## carbon substituting for oxygen together with added hydrogen near the amorphous HfO$_{2}$/amorphous InGa$_{3}$Zn$_{2}$O$_{8}$ interface, z = 1.9 Å into amorphous InGa$_{3}$Zn$_{2}$O$_{8}$, with z = 0 at interface 1
r2SCAN meta-GGA results
remark: one site in one model; includes a wider rearrangement of the stack; an unsure charge correction; the passivant doesn't stay bonded at the defect; not checked against measurements
binding energy relative to interstitial H 4.9 Å into amorphous InGa$_{3}$Zn$_{2}$O$_{8}$, bound positive, Fermi level at the amorphous InGa$_{3}$Zn$_{2}$O$_{8}$ valence band edge: -0.33 eV
E$_{bind}$ (> 0 if bound) relative to interstitial H 4.9 Å into amorphous InGa$_{3}$Zn$_{2}$O$_{8}$, E$_{F}$ at mid-gap (a-InGa$_{3}$Zn$_{2}$O$_{8}$): -0.33 eV
H binding energy relative to interstitial H 4.9 Å into a-InGa$_{3}$Zn$_{2}$O$_{8}$, positive if bound, E$_{F}$ at the CBM of a-InGa$_{3}$Zn$_{2}$O$_{8}$: -0.33 eV